Computed values

We ran r2SCAN+SOC on TaNb2Mo3 (P4/mmm) and found that its density of states within about 0.4 eV of the Fermi level is 0.717 states/eV per atom.
When FeTe (P63/mmc) is calculated with PBEsol, the density of states within about 0.4 eV of the Fermi level is 0.904 states/eV per atom, the spin polarisation near the Fermi level is -19.59 %, the highest zone-centre vibration of the computed cell is 232.0 cm⁻¹ and the largest spin moment on one atom is 1.525 μB. Experimentally, FeTe (P4/nmm) has an ordered moment of 2 μB (for Fe).
When N<sub>2</sub>Ti<sub>3</sub>W (Imma) is calculated with r2SCAN, the density of states within about 0.4 eV of the Fermi level is 0.601 states/eV per atom.
When Nb<sub>2</sub>VZr (Imm2) is calculated with PBEsol, the density of states within about 0.4 eV of the Fermi level is 1.611 states/eV per atom, the spin polarisation near the Fermi level is -5.91 %, the largest spin moment on one atom is 0.855 μB and the energy of mixing from VNb and ZrNb in the Fd-3m structure is 54 meV/atom.
We ran r2SCAN+rVV10 on BPt<sub>2</sub> (P4/mmm) and found that its density of states within about 0.4 eV of the Fermi level is 0.264 states/eV per atom.
We ran LDA on MgSi<sub>2</sub>YZn (Pmmm) and found that its density of states within about 0.4 eV of the Fermi level is 0.314 states/eV per atom.
When MoRh<sub>2</sub>Si (P4/mmm) is calculated with PBEsol, the density of states within about 0.4 eV of the Fermi level is 0.646 states/eV per atom and the highest zone-centre vibration of the computed cell is 386.3 cm⁻¹.
We ran LDA on Au<sub>4</sub>Ru<sub>2</sub>Sc<sub>3</sub>Zr<sub>3</sub> (I4/mmm) and found that its density of states within about 0.4 eV of the Fermi level is 0.783 states/eV per atom.
We ran r2SCAN on GaIn<sub>4</sub>Sc<sub>6</sub>Sn (I4/mmm) and found that its density of states within about 0.4 eV of the Fermi level is 0.848 states/eV per atom, its highest zone-centre vibration of the computed cell is 252.6 cm⁻¹ and its energy of mixing from Sc3In2Ga and Sc3In2Sn in the P4/mmm structure is 0.930 meV/atom.
When C<sub>2</sub>Ge<sub>2</sub>Si<sub>3</sub> (R3m) (under an applied pressure of 4 GPa) is calculated with r2SCAN, the density of states within about 0.4 eV of the Fermi level is 0.136 states/eV per atom.
We ran AM05 on W2Mo2Si7Ge (I4mm) and found that its density of states within about 0.4 eV of the Fermi level is 0.137 states/eV per atom.
We ran HSE06 on ordered InP<sub>0.5</sub>Sb<sub>0.5</sub> (C2/m) and found that its density of states within about 0.4 eV of the Fermi level is 0.380 states/eV per atom.
When Al<sub>6</sub>FeMn<sub>3</sub> (Amm2) is calculated with r2SCAN (remark: doubtful: it relaxed to a cell whose proportions differ from the given one's by over 8%), the density of states within about 0.4 eV of the Fermi level is 0.467 states/eV per atom, the spin polarisation near the Fermi level is -33.13 %, the shear modulus (Hill average) is 39.67 GPa, the Young's modulus (Hill average) is 106.2 GPa, the highest zone-centre vibration of the computed cell is 363.0 cm⁻¹ and the largest spin moment on one atom is 3.165 μB.
When Hf<sub>2</sub>MoS<sub>4</sub>Se<sub>4</sub>Ta (C2/m) is calculated with rVV10 (remark: not the ground state), the density of states within about 0.4 eV of the Fermi level is 0.394 states/eV per atom, the spin polarisation near the Fermi level is 18.74 %, the shear modulus (Hill average) is 24.53 GPa, the Young's modulus (Hill average) is 59.10 GPa, the largest spin moment on one atom is 1.522 μB and the Poisson's ratio (Hill average) is 0.204.
When Ca4Cd4Si3Ge (I4mm) is calculated with r2SCAN+D3(BJ)-ATM (remark: doubtful), the density of states within about 0.4 eV of the Fermi level is 0.185 states/eV per atom.
We ran PBEsol on FeGaLa<sub>6</sub>O<sub>2</sub> (Fm-3m) (remark: not the ground state) and found that its density of states within about 0.4 eV of the Fermi level is 1.052 states/eV per atom, its spin polarisation near the Fermi level is -20.40 %, its shear modulus (Hill average) is 31.96 GPa, its Young's modulus (Hill average) is 83.61 GPa, its highest zone-centre vibration of the computed cell is 385.8 cm⁻¹ and its largest spin moment on one atom is 3.155 μB.